First-principles data

Nb4O5 [P4_2/nmc], La on the Nb site (La(Nb)), 1/16 substitution by rev-vdW-DF2 (remark: doubtful: it includes the strain energy of another functional's geometry) => ΔE_sub 0.52 eV
Mn4Co3 [R-3], Mg on the Mn site (Mg(Mn)) (next to 6 Co and 2 Mn), 1/16 substitution by r²SCAN+rVV10 (remark: doubtful: it includes the strain energy of another functional's geometry) => ΔE_sub 0.97 eV
ZrCoSi2 [Immm], Nb on the Zr site (Nb(Zr)) (14-fold site), 1/8 substitution by HSE06 => ΔE_sub 1.70 eV
PdCu3N [Pm-3m], B on the N site (B(N)), 1/7 substitution by HSE06 => ΔE_sub 0.29 eV
Li4Pt3Si [R32], As on the Si site (As(Si)), 1/4 substitution by r2SCAN => ΔE_sub 0.90 eV
perovskite YGaO3 [Pnma], Sn substituting for Ga, 1 in 8 by r²SCAN+rVV10 => ΔE_sub 3.67 eV
CoNi3GeSi3 [Pmm2], Au on the Ni site (Au(Ni)) (10-fold site), 1/12 substitution by r2SCAN => ΔE_sub 1.74 eV
BaScAgS2Se [Cmcm], Mg substituting for Ag, 1 in 6 by r²SCAN+rVV10 (remark: doubtful) => ΔE_sub -1.41 eV
GaAl2P3 [Pm], S on the P site (S(P)) (site 4 of 6), 1/12 substitution by LDA (remark: doubtful: it includes the strain energy of another functional's geometry) => ΔE_sub 0.13 eV
SnSi3C2Ge2 [P3m1], In on the Si site (In(Si)) (next to 3 C and 1 Ge), 1/12 substitution by AM05 (remark: doubtful: it includes the strain energy of another functional's geometry) => ΔE_sub -0.76 eV
Ba3Au3Ag2 [P21/m], Pd substituting for Ag, 1 in 8 by r2SCAN => ΔE_sub -0.48 eV
LaCoIn5 [P4/mmm], Sr substituting for La, 1 in 4 by HSE06 (remark: doubtful) => ΔE_sub 1.07 eV
AlP [P4_2/mnm], S on the P site (S(P)), 1/32 substitution by r2SCAN (remark: doubtful) => ΔE_sub 0.41 eV
Al2BP2As [P3m1], Pb on the Al site (Pb(Al)) (site 4 of 4), 1/16 substitution by PBEsol => ΔE_sub 2.66 eV
CaAuGa6 [P4/mmm], Li on the Au site (Li(Au)), 1/4 substitution by PBEsol => ΔE_sub 0.65 eV
Nb4Sn3 [I4/mmm], Al on the Sn site (Al(Sn)) (14-fold site), 1/15 substitution by r2SCAN (remark: doubtful) => ΔE_sub -0.33 eV
Mg5Ni [P-62m], Sn on the Mg site (Sn(Mg)) (next to 10 Mg and 2 Ni), 1/30 substitution by r²SCAN+rVV10 (remark: doubtful) => ΔE_sub -0.64 eV
PtS [P42/mmc], Mo substituting for Pt, 1 in 16 by r2SCAN (remark: doubtful: the cell's symmetry or starting geometry may have kept it from a lower structure) => ΔE_sub 2.43 eV
Ca5In2 [C2/c], Zn on the In site (Zn(In)), 1/8 substitution by r2SCAN => ΔE_sub 1.29 eV
HfSn3S2Se6 [Pm], Cl on the S site (Cl(S)) (next to 3 Sn), 1/8 substitution by LDA (remark: doubtful: it includes the strain energy of another functional's geometry) => ΔE_sub -1.19 eV
cubic ReO3, As on the O site (As(O)), 1/24 substitution by PBEsol (remark: doubtful) => ΔE_sub 4.87 eV
BaPdCl4 [Pbcn], Sb on the Pd site (Sb(Pd)), 1/4 substitution by MS-PBEl (remark: doubtful: it includes the strain energy of another functional's geometry) => ΔE_sub 0.01 eV
AgZrPO5 [C2/c], As on the P site (As(P)), 1/4 substitution by rSCAN (remark: doubtful: it includes the strain energy of another functional's geometry) => ΔE_sub 4.08 eV
CdZn2SSe2 [I-4m2], Br on the Se site (Br(Se)), 1/10 substitution by PBEsol => ΔE_sub 1.02 eV